When Mn on Si's site in Si2N2O (Cmc21) (charge -2, spin 5/2, about C1 symmetry, nucleus: Si with 3 N at 1.64 to 1.75 Å and 1 O at 1.65 Å, 3.01 Å from the atom with the most spin, mean of 2 alike) is calculated with r²SCAN on HSE06 geometries, the net spin within the atom's Voronoi cell is 0.015 electrons.

When a magnesium-for-boron substitution (Mg_{B}) in c-BN (charge 0, spin 1/2, about C3v symmetry, nucleus: B with 4 N at 1.50 to 1.59 Å, 3.23 Å from the atom with the most spin, mean of 6 alike) is calculated with HSE, the net spin within the atom's Voronoi cell is -0.001 electrons and the N_p↑ − N_p↓ in the atom's PAW sphere is -0.001 electrons.

We ran r²SCAN on HSE06 geometries on the beryllium-oxygen pair (Be_{Ga}–O_{As}) in zinc-blende GaAs (charge -1, spin 1/2, about Cs symmetry, nucleus: Ga with 4 As at 2.45 to 2.46 Å, 4.05 Å from the atom with the most spin, mean of 2 alike) (remark: this charge is never the stable one) and found that its net spin within the atom's Voronoi cell is 0.025 electrons.

When the aluminum-yttrium pair (Al_{Hf}–Y_{Hf}) in m-HfO2 (charge -1, spin 1/2, about C1 symmetry, nucleus: Hf with 7 O at 2.02 to 2.31 Å, 2.14 Å from the atom with the most spin) is calculated with PBEsol on HSE06 geometries (remark: this charge is never the stable one), the net spin within the atom's Voronoi cell is -0.011 electrons.

We ran HSE on vanadium (V, which isn't a vacancy) on Si's site next to interstitial F in 4H-SiC (P63mc) (4H polytype, charge -2, spin 1, on the hexagonal site of Si, about Cs symmetry, nucleus: Si with 4 C at 1.84 to 1.89 Å, 3.08 Å from the atom with the most spin, mean of 3 alike) and found that its net spin within the atom's Voronoi cell is 0.010 electrons, its s-projected spin magnetization within the atom's PAW sphere is 0.003 electrons and its N_p↑ − N_p↓ in the atom's PAW sphere is 0.004 electrons.

We ran PBEsol on HSE06 geometries on the chlorine-yttrium pair (Cl_{O}–Y_{Zr}) in monoclinic ZrO2 (P21/c, monoclinic) (charge -1, spin 1/2, on the O site with 3 Zr at a mean 2.09 Å, about C1 symmetry, nucleus: Zr with 7 O at 2.00 to 2.34 Å, 3.29 Å from the atom with the most spin) and found that its net spin within the atom's Voronoi cell is 0.022 electrons.

When Ga on Si's site next to Pt on Si's site in diamond cubic Si (Fd-3m) (charge 0, spin 1/2, about Cs symmetry, nucleus: Pt with 3 Si at 2.33 to 2.35 Å and 1 Ga at 2.50 Å, part of the defect and with the most spin) is calculated with r²SCAN on HSE06 geometries, the net spin within the atom's Voronoi cell is 0.201 electrons.

When the fluorine-tungsten pair (F_{O}–W_{Hf}) in ordered Hf0.5Zr0.5O2 (Pc, monoclinic) (polar orthorhombic phase, Hf and Zr in alternate (001) planes, charge +1, spin 1, on the O site with 2 Hf and 1 Zr at a mean 2.11 Å, about C1 symmetry, nucleus: F with 1 W at 2.14 Å, 1 Hf at 2.29 Å and 1 Zr at 2.31 Å, part of the defect, 2.14 Å from the atom with the most spin) is calculated with r²SCAN on HSE06 geometries, the net spin within the atom's Voronoi cell is 0.056 electrons.

When a cobalt-for-silicon substitution (Co_{Si}) in zinc-blende Si0.5Ge0.5 (F-43m, cubic) (an ordered alloy, charge 0, spin 1/2, about C3v symmetry, nucleus: Si with 4 Ge at 2.40 to 2.41 Å, 3.89 Å from the atom with the most spin, mean of 6 alike) is calculated with HSE (remark: may be spin-contaminated), the net spin within the atom's Voronoi cell is -0.026 electrons, the N_p↑ − N_p↓ in the atom's PAW sphere is -0.011 electrons and the integrated d spin density inside the atomic PAW sphere is -0.002 electrons.

When the fluorine-hydrogen pair (F_{O}–H_{i}) in zircon (ZrSiO4) (charge +1, spin 1/2, about C1 symmetry, nucleus: Si with 4 O at 1.60 to 1.73 Å, 3.11 Å from the atom with the most spin) is calculated with HSE (remark: this charge is never the stable one), the net spin within the atom's Voronoi cell is 0.001 electrons.

We ran PBEsol on HSE06 geometries on the hafnium-zirconium pair (Hf_{Al}–Zr_{Al}) in w-AlN (charge 0, spin 1, about Cs symmetry, nucleus: Al with 4 N at 1.86 to 1.90 Å, 3.2 Å from the atom with the most spin, mean of 2 alike) (remark: the ground state is unsure) and found that its net spin within the atom's Voronoi cell is 0.008 electrons.

When the phosphorus-yttrium pair (P_{Si}–Y_{Hf}) in zircon-type HfSiO4 (charge -1, spin 1/2, about C1 symmetry, nucleus: P with 4 O at 1.58 to 1.68 Å, part of the defect and with the most spin) is calculated with DD-PBE0 on HSE06 geometries (remark: this charge is never the stable one), the net spin within the atom's Voronoi cell is 0.486 electrons.